Calculated properties

Compound; Space group; System; Theory; Bader charge of Os (in the lowest state) [e]; Magnetic moment of Os (in the lowest state) [μB]; Relaxation volume (in the lowest state) [Å³]; Shortest Os-Si distance (in the lowest state) [Å]; Shortest Os-Mo distance (in the lowest state) [Å]
Mo3Si; Pm-3n; Os migration by the interstitial mechanism; r²SCAN; -1.41; 0; 24.3; 2.32; 2.65